1. Li2PbThTe4 (P2/m): r2SCAN+rVV10 electrons per atom (filled shells, Te 5s) 1.7, band centre from the valence band top (filled shells, Te 5s) -10.53 eV, electrons per atom (filled shells, Te 5p) 4.6, band centre from the valence band top (filled shells, Te 5p) -2.02 eV
2. cubic Hf₃ZrCN₃ (Pm-3m): DFT (r2SCAN) electrons per atom (filled shells, Hf 5d) 2.4, band centre from the Fermi level (filled shells, Hf 5d) -4.54 eV, electrons per atom (filled shells, Zr 4d) 2.4, band centre from the Fermi level (filled shells, Zr 4d) -4.45 eV, electrons per atom (filled shells, C 2p) 3.4, band centre from the Fermi level (filled shells, C 2p) -4.12 eV
3. monoclinic C₁₇H₁₃N₃OS (P2₁/m): r2SCAN+rVV10 electrons per atom (filled shells, N 2p) 3.4, band centre from the valence band top (filled shells, N 2p) -4.69 eV, electrons per atom (filled shells, S 3p) 3.7, band centre from the valence band top (filled shells, S 3p) -4.77 eV
4. triclinic C₁₀H₁₅N₃O₈ (P1): r2SCAN+rVV10 electrons per atom (filled shells, N 2p) 3.7, band centre from the valence band top (filled shells, N 2p) -6.48 eV